DFT results

Calculations on an N dangling bond (backed by two Si) (charge -1; 4.4 Å into the amorphous Si3N4 from the interface; nearest its centre are N at 0.0 Å, Si at 1.6 Å and Si at 1.6 Å) in a stack of SiO2 on Si3N4 with PBEsol on HSE06 geometries (remark: atoms' shifts narrowly missed their lab check; one small model of the interface) yield a change in initial-state N 1s binding energy caused by the defect at one atom 0.0 Å from its centre of -2.22 eV, a defect-induced Si 2p BE shift without final-state effects (one atom 1.6 Å from the defect center, lower signed value of the 2 site types there) of -1.24 eV, a defect-induced ΔE<sub>B</sub>(Si 2p) (initial state, one atom 1.6 Å from the defect center, higher of 2 distinct values there) of -1.12 eV, a change in initial-state N 1s binding energy caused by the defect at one atom 2.7 Å from its centre of -0.77 eV, a change in initial-state N 1s binding energy caused by the defect at one atom 2.8 Å from its centre of -0.80 eV and a mean defect-induced chemical shift of the nitrogen 1s binding energy (initial state, 4 atoms, lower-valued of 2 environments at 2.9 Å from the defect centre) of -0.70 eV. With PBEsol on r²SCAN geometries, we obtain for an N vacancy (4.4 Å into the electrode from the electrode's outer plane; nearest its centre are Ta at 1.9 Å, Ta at 1.9 Å and Ta at 2.0 Å) in a stack of amorphous SiO2 between TaN(001) electrodes with 4.0 more O per nm² (remark: atoms' shifts narrowly missed their lab check; one small model of the interface) an initial-state N 1s binding-energy shift caused by the defect (mean over 2 atoms 3.1 Å from the defect's centre, the 4th highest in value of 4 sorts there) of -0.20 eV, a defect-induced N 1s XPS binding energy shift in the initial-state approximation for an atom located 3.1 Å from the center of the defect, ranked 3rd of the 4 types there in descending order of value of 0.02 eV, an initial-state N 1s core-level shift (CLS) in binding energy due to the defect for a single atom at 3.1 Å from its centre (2nd highest in value of 4 inequivalent sites there) of 0.16 eV, a defect-induced N 1s core-level binding energy shift (initial-state approximation, single atom at 3.1 Å from the defect centre, highest-valued of 4 groups there) of 0.23 eV, a defect-induced N 1s BE shift without final-state effects (one atom 3.2 Å from the defect center, lower signed value of the 2 site types there) of -0.45 eV and a defect-induced ΔE<sub>B</sub>(N 1s) (initial state, one atom 3.2 Å from the defect center, higher of 2 distinct values there) of -0.19 eV. With PBEsol on HSE06 geometries, we obtain for an N dangling bond (backed by three Ga) (charge 0; spin moment 1 μB; 1.0 Å into the GaN from the interface at the N face (000-1) of GaN; nearest its centre are N at 0.0 Å, Ga at 1.9 Å and Ga at 1.9 Å) in a stack of slab of GaN with Si<sub>3</sub>N<sub>4</sub>-covered polar faces (remark: atoms' shifts narrowly missed their lab check; one small model of the interface) a change in initial-state N 1s binding energy caused by the defect at one atom 0.0 Å from its centre of 0.11 eV, an average initial-state Ga 2p BE shift due to the defect for 3 atoms 1.9 Å from its center of -0.17 eV, a change in initial-state N 1s binding energy caused by the defect at one atom 2.9 Å from its centre of -0.05 eV, a change in initial-state Ga 2p binding energy caused by the defect at one atom 3.0 Å from its centre of -0.09 eV, an average initial-state N 1s BE shift due to the defect for 2 atoms 3.0 Å from its center of -0.04 eV and a defect-induced N 1s BE shift without final-state effects (one atom 3.1 Å from the defect center, lower signed value of the 2 site types there) of -0.06 eV.